At the DFT (LDA) level, Ruddlesden-Popper Sr$_2$TiO$_4$ with 1 La_Sr + 1 Al_Ti in a supercell of 4 formula units (lowest arrangement found, stress-free, space group Pmm2, the ideal Ruddlesden-Popper cell's axes a ≤ b, single domain at 0 K and fixed strain) (remark: the same calculation in r2SCAN+rVV10 missed its lab check) shows a large-signal permittivity along b over ±1 MV/cm of 47.7, a ΔP$_b$ from 0 to 1 MV/cm (E ∥ b) of 4.14 μC/cm2 and an energy stored per unit volume in a 1 MV/cm field parallel to b of 2.03 J/cm³. According to PBE0-D3(BJ), gaseous SiF3(NHiPr) has a coordination bond length Si-F, central atom to ligand of 1.578 Å, a coordination bond length Si-N, central atom to ligand of 1.667 Å, an intrinsic atomic orbital charge on the central Si of 1.99 e and a net atomic charge of the central silicon atom by Bader partitioning of 3.29 e. At the transition-state theory on optB88-vdW//r2SCAN+rVV10 level, tricarbonyl(cycloheptatriene)molybdenum adsorbed on a full inhibitor layer of ethanol (bound by EtOH + OH* → C2H5O* + H2O; 5.4 per nm²), less one molecule per cell, on a-Al$_2$O$_3$ (7.2 OH/nm²) (lateral cell area 1.11 nm², under 10 Pa of gas) (remark: not checked against measurements; one patch of a glass that a learned potential made; the slab has a lower form; with estimated vibrations) shows a lg θ$_{eq}$ for molecular adsorption at 250 °C, with no reactions considered of -4.3. According to ωB97M-V//ωB97X-D3(BJ), gaseous TaCl2(OEt) (name: dichloro(ethoxo)tantalum) (remark: spin-contaminated) has a ΔE$_{relax}$ (cation, neutral geometry → cation geometry) of -0.14 eV and an E(anion//anion) − E(anion//neutral) of -0.22 eV. According to DFT-r2SCAN, a Co$_{\mathrm{i}}$ center in m-HfO$_2$ (lowest-energy structure on the migration pathway) (remark: a rival form or path lies close; not checked against measurements) has a trace of the relaxation volume tensor for q = +2, E$_F$ at the VBM of 5.4 Å3 and a relaxation volume in charge state +2 with the Fermi level at the conduction band minimum of 7.2 Å3. At the DFT-r2SCAN level, an O atom (bonded to 2 In and 1 Ga at 1.83 to 2.19 Å) in InGaZnO$_4$ (amorphous, low density, 5.24 g/cm³) (melt-quench model no. 4, without defects) (remark: such values missed their lab check; a learned potential made the glass) shows a ¹⁷O NMR quadrupolar coupling parameter C_Q of 3.31 MHz and an EFG asymmetry parameter η of 0.64. According to PBEsol ΔSCF on r2SCAN+rVV10 geometries, a surface Ti atom (bonded to 8 Si, and to Cl of the adsorbate; 0.1 Å above the adsorbate-free surface's top heavy atom; one of 2 alike) beside reacted Cl2 (split into 2 × Cl (on Ti)) on bare, unpassivated (001) surface of the C54 polymorph of TiSi$_2$ (coverage 0.64 × 10¹⁴ cm⁻²) (remark: its lab check passed, but had no case like this; the thin slab distorts; the surface is metastable, as it has a lower form; other products may be lower) has a titanium 2p3/2 core-electron binding energy shift (ΔCEBE) from the same level in the substrate of 0.87 eV. At the r2SCAN+rVV10//rev-vdW-DF2 level, the reaction COH* → CO* + H* on Ru(0001) (remark: not checked against measurements) shows a reaction energy at infinite separation of the adsorbed species of -0.82 eV. According to PBEsol ΔSCF on r2SCAN+rVV10 geometries, a C atom (in C4F6; bonded to 2 F and C, and to C of the surface) of reacted hexafluorobutadiene (turned into C5H3F6 (with CH3 from the slab, on Si)) on trimethylsilylated α-cristobalite SiO$_2$(101) (2.4 OSiMe3/nm², 2.4 OH/nm²) (coverage 0.61 × 10¹⁴ cm⁻²) (remark: its lab check passed, but had no case like this; one of several forms of this termination; other products may be lower) has a C 1s core ionization energy (relative to the vacuum level of the surface with no adsorbate, calibrated using one experimental peak) of 294.31 eV. According to DFT-r2SCAN, Si_Ga-H complex near the a-Al$_2$O$_3$/a-InGa$_3$Zn$_2$O$_8$ interface (at a depth of 2.0 Å in amorphous InGa$_3$Zn$_2$O$_8$ from interface 1) (remark: one site in one model; the passivant doesn't stay bonded at the defect; its depth differs with its charge; this method missed its lab check) has an O–H separation at charge state +2 of 1.006 Å, a harmonic O–H stretching wavenumber in charge state +2 of 2897 cm-1, an anharmonic O-H stretch wavenumber, charge state +2 of 2416 cm-1, a harmonic ω(O-D) at charge state +2 of 2109 cm-1 and an anharmonic O-D stretching frequency, charge state +2 of 1865 cm-1. According to DFT-PBEsol, an anatase TiO$_2$ supercell of 12 formula units with 4 Ti replaced by Al and 2 O vacancies (most stable ordering identified (C2/c), optimized at zero stress, undistorted anatase axes labeled so that a ≤ b) (remark: the same calculation in PBEsol on the r2SCAN+rVV10 structure missed its lab check) has an a-axis high-frequency permittivity ε$_∞$ of 4.77, a b-axis optical permittivity of 4.63 and a clamped-ion dielectric constant in the c direction of 4.95. According to DD-r2SCAN, a Cu$_{\mathrm{Ga}}$ center in wurtzite GaN (total magnetization (μB): 3 for q = +1, 2 for q = 0) (remark: such values missed their lab check) has a luminescence band width at 0 K for capture of an electron by the defect with charge +1 of 0.35 eV. According to rev-vdW-DF2, the transfer of the acetylacetonate ligand from adsorbed Al(acac)I to the Al/Sc-terminated Al$_3$Sc(111) surface to give adsorbed AlI (acac: acetylacetonate) (remark: this method puts whole depositions too far uphill) has a reaction energy at infinite separation of the adsorbed species of 0.30 eV. At the r2SCAN on r2SCAN+rVV10 geometries level, a surface O atom (bonded to 5 Mg, and to C of the adsorbate; 0.3 Å above the adsorbate-free surface's top heavy atom) beside intact adsorbed HCOOH on MgO(100) (clean surface) (coverage 0.71 × 10¹⁴ cm⁻²) (remark: at best metastable, as a reacted form is lower) shows an O Bader charge (ground state) of -1.40 e and a net Bader charge of the core-ionized oxygen atom, core-hole charge included of -0.81 e. At the ωB97M-V//ωB97X-D3(BJ) level, gaseous FeCl(CO) (name: carbonylchloroiron) (remark: spin-contaminated) shows an E(anion//anion) − E(anion//neutral) of -0.19 eV. At the r2SCAN+rVV10 level, the Ag(111) surface carrying 1.2 adsorbed iodine atoms per nm², with no termination before adsorption (periodic surface cell, 0.86 nm² in area) shows a Bader charge averaged over added iodine atoms that occupy fcc hollow sites and bind 3 Ag each of -0.34 e and an average I-Ag bond length for added I at an fcc hollow site bonded to 3 Ag of 2.889 Å.